| formula | symmetry | functional | result |
|---|---|---|---|
| Cs$_2$PtHgBr$_6$ | I4/mmm, #139 | r²SCAN | length of lattice vector a 7.944 angstrom; unit-cell edge length c 11.18 angstrom; theoretical density 5.373 g/cm³; mean nearest-neighbour (NN) spacing 2.775 angstrom; shortest interatomic contact 2.460 angstrom |
| Y$_2$SbTe | P4/mmm, #123 | PBEsol | lowest Γ-point phonon frequency excluding acoustic modes (imaginary reported as negative) 54.28 cm-1 |